Q: What does r²SCAN + SOC give for cubic Bi$_{2}$Pt$_{3}$Se$_{2}$ (space group I2$_{1}$3, No. 199) (remark: The undoped crystal's own electrons and holes change the coefficient by 10 μV/K or more up to 10²¹ per cm³ at 300 K, up to 10²¹ at 600 K and up to 10²¹ at 900 K, and the second set's often at heavier doping and lower temperature too. Those values, of which some even have their sign reversed, hang on the overlap, and on giving electrons and holes the same relaxation time. r2SCAN can close a real gap. HSE06 gives these bands no gap)?
A: The undoped Seebeck coefficient with scattering by density of states (300 K) is 0 μV/K, the undoped Seebeck coefficient with scattering by density of states (600 K) is -4 μV/K and the undoped Seebeck coefficient with scattering by density of states (900 K) is -11 μV/K.

Task: estimate the r²SCAN + SOC result for rhombohedral Pt$_{3}$Li$_{4}$Si (space group R32, No. 155) (remark: The undoped crystal's own electrons and holes change the coefficient by 10 μV/K or more up to 10²¹ per cm³ at 300 K, up to 10²¹ at 600 K and up to 10²¹ at 900 K, and the second set's often at heavier doping and lower temperature too. Those values hang on the overlap, and on giving electrons and holes the same relaxation time. HSE06 gives these bands no gap).
Answer: undoped Seebeck coefficient with scattering by density of states (300 K) 17 μV/K, undoped Seebeck coefficient with scattering by density of states (600 K) 25 μV/K and undoped Seebeck coefficient with scattering by density of states (900 K) 25 μV/K

Task: estimate the r²SCAN + SOC result for cubic RhNbGe (space group F$\bar{4}$3m, No. 216) (remark: The undoped crystal's own electrons and holes change the coefficient by 10 μV/K or more up to 10¹⁹ per cm³ at 900 K, and the second set's often at heavier doping and lower temperature too. Those values hang on the gap, and on giving electrons and holes the same relaxation time. HSE06 gives these bands a gap of 1.33 eV).
Answer: undoped Seebeck coefficient with scattering by density of states (600 K) -685 μV/K and undoped Seebeck coefficient with scattering by density of states (900 K) -486 μV/K

Q: What does r²SCAN + SOC give for half-Heusler BiRhHf (remark: The undoped crystal's own electrons and holes change the coefficient by 10 μV/K or more up to 10¹⁸ per cm³ at 600 K and up to 10¹⁹ at 900 K, and the second set's often at heavier doping and lower temperature too. Those values hang on the gap, and on giving electrons and holes the same relaxation time. HSE06 gives these bands a gap of 0.76 eV)?
A: The undoped Seebeck coefficient with scattering by density of states (300 K) is -872 μV/K, the undoped Seebeck coefficient with scattering by density of states (600 K) is -433 μV/K and the undoped Seebeck coefficient with scattering by density of states (900 K) is -283 μV/K.